Computed values

At the DFT (r2SCAN) level, LaNiGa (P21/c) (r2SCAN structure, axes a < b < c) shows a ⟨vF⟩ of 3.02 ×10⁵ m/s.
At the DFT-PBEsol level, ScRhSi (Pnma) (r2SCAN structure, axes b < a < c) shows a ⟨vF⟩ of 3.46 ×10⁵ m/s.
At the DFT (r2SCAN) level, BaPt (P63/mmc) (r2SCAN structure) shows a ⟨vF⟩ of 5.70 ×10⁵ m/s.
At the DFT-PBEsol level, bcc cesium (r2SCAN structure) shows a ⟨vF⟩ of 5.79 ×10⁵ m/s.
According to r2SCAN + spin-orbit coupling, HfPtAl (P-62c) (r2SCAN structure) has a ⟨vF⟩ of 2.64 ×10⁵ m/s.
At the LAK level, Ta3B2 (P4/mbm) (r2SCAN structure) shows a ⟨vF⟩ of 7.09 ×10⁵ m/s.
According to hybrid DFT (HSE06), pyrite-type palladium diantimonide (r2SCAN structure) has a ⟨vF⟩ of 5.85 ×10⁵ m/s.
At the DFT-PBEsol level, SrHg2 (P6/mmm) (r2SCAN structure) (remark: the lattice has imaginary phonons at 295 K in one or more functionals) shows a ⟨vF⟩ of 6.91 ×10⁵ m/s.
According to DFT-PBEsol, KAu4Sn2 (I-4c2) (r2SCAN structure) has a ⟨vF⟩ of 7.78 ×10⁵ m/s.
According to LAK, YNi2Al3 (P6/mmm) (r2SCAN structure) has a ⟨vF⟩ of 5.60 ×10⁵ m/s.
According to DFT-PBEsol, ZrBe5 (P6/mmm) (r2SCAN structure) has a ⟨vF⟩ of 4.76 ×10⁵ m/s.
At the DFT-PBEsol level, α-NaHg (r2SCAN structure, axes c < a < b) shows a ⟨vF⟩ of 8.73 ×10⁵ m/s.